Compound & Space group & Case & Functional & Result \\
\hline
orthorhombic Ge4SiSn3 & No. 38 & - & LAK & density of states within about 0.4 eV of the Fermi energy 0.050 states/eV per atom \\
orthorhombic Sr3Zn11 & No. 71 & - & MS-PBEl & density of states within about 0.4 eV of the Fermi energy 0.389 states/eV per atom \\
cubic GaMn2Zn & No. 225 & - & r2SCAN & density of states within about 0.4 eV of the Fermi energy 0.474 states/eV per atom; DOS spin polarization near EF -36.43 %; largest single-site spin moment (m_max) 3.743 μB \\
Ba2ZnGa4Ge3 & P-4m2 & neutral Zn-on-Ge antisite (4-fold site), 30-atom cell & MS-PBEl & density of states within about 0.4 eV of the Fermi energy 0.308 states/eV per atom \\